First-principles data

## diamond cubic Si (space group Fd-3m), C on Si's site next to interstitial C, in its lowest form at each charge
DD-r2SCAN results
remark: the spin is unsure
relaxation volume ΔV_rel of the 0 charge state: -6.7 Å³
(dE_f/dε_∥)_min over orientations, (001) biaxial strain, tension positive, q = 0: -35 meV/%
max. slope of formation energy vs. (001) biaxial tensile strain across orientational variants of the defect, charge 0: 227 meV/%
dE_f/dε for uniaxial stress ∥ [110] (ε > 0 in tension, q = 0, min. over orientations): -17 meV/%
rate of change of the formation energy with uniaxial-stress tensile strain along [110], q = 0, highest value over orientations: 106 meV/%

## hydrolytic Si–Si cleavage by solvent water at a Si(OH)2-Si edge position of the H-passivated Si10 cage mimicking Si(100), 3 further explicit waters, in pure water, an alternative to the lowest path found, direct path with no adduct
LC-ωPBE-D3(BJ)/SMD//B3LYP-D4 results
remark: this method missed its lab check
Gibbs energy of activation at 25 °C taken as the largest increase from the reactants or any preceding minimum: 93.8 kJ mol⁻¹

## reduced-density amorphous InGaZnO4 (ρ = 4.75 g cm⁻³), O atom (bonded to 1 In, 1 Ga and 1 Zn; 3.83 Å from the defect) at interstitial H (charge +1; as a hydroxyl; nearest metals Ga at 2.4 Å, Zn at 2.6 Å, Ga at 3.2 Å, In at 3.2 Å and Ga at 3.4 Å)
HSE06 on r2SCAN geometries results
remark: such values missed their lab check; a learned potential made the glass; includes a lasting rearrangement of the glass
nuclear quadrupole coupling constant C_Q of ¹⁷O: 5.33 MHz

## an O vacancy holding two H in amorphous Ga-Zn oxide (Ga:Zn = 1:2)
DD-PBE0 results
remark: a learned potential made the glass; not checked against measurements
σ of ε(+2/0) over sites: 0.33 eV
standard deviation among sites of the charge-state transition level (+2/0), after any energetically downhill hop in either charge state: 0.31 eV